DFT results

[r2SCAN] Y2Sb, (001) film, about 8 Å thick: WF = 2.35 eV